gas-phase reaction [CaH2]2 → 2 CaH2
functional: r²SCAN-D4//PBE0-D3(BJ)
remark: not checked against measurements
heat of dissociation at 298 K: 236.2 kJ mol⁻¹

gas-phase reaction [Sc(SiMe3)3]2 → 2 Sc(SiMe3)3
functional: ωB97M(2)//PBE0-D3(BJ)
remark: not checked against measurements
heat of dissociation at 298 K: 379.8 kJ mol⁻¹

the gas-phase reaction [V(NMe2)4]2 → 2 V(NMe2)4
functional: r²SCAN-D4//PBE0-D3(BJ)
remark: not checked against measurements; a ground state's spin is unsure; the dimer is a loose pair
heat of dissociation at 298 K: 16.1 kJ mol⁻¹

gas-phase reaction [Sc(SiH3)3]2 → 2 Sc(SiH3)3
functional: PBE0-D3(BJ)
remark: not checked against measurements
heat of dissociation at 298 K: 375.7 kJ mol⁻¹
entropy of reaction, ΔS$_{rxn}$ (T = 298 K, P = 1 bar): 292 J/(mol K)

gas-phase reaction [La(NMe2)3]2 → 2 La(NMe2)3
functional: ωB97M(2)//PBE0-D3(BJ)
remark: not checked against measurements
heat of dissociation at 298 K: 208.7 kJ mol⁻¹

gas-phase reaction Zr2F8 → 2 ZrF4
functional: PBE0-D3(BJ)
remark: not checked against measurements
298 K dissociation enthalpy: 83.0 kJ mol⁻¹
ΔS$_{reaction}$ (T = 298 K, P = 1 bar): 147 J/(mol K)

the gas-phase reaction [InHCl2]2 → 2 InHCl2
functional: r²SCAN-D4//PBE0-D3(BJ)
remark: not checked against measurements
heat of dissociation at 298 K: 129.8 kJ mol⁻¹

gas-phase reaction [In(NH2)]2 → 2 In(NH2)
functional: CCSD(T)//PBE0-D3(BJ)
remark: not checked against measurements
heat of dissociation at 298 K: 118.8 kJ mol⁻¹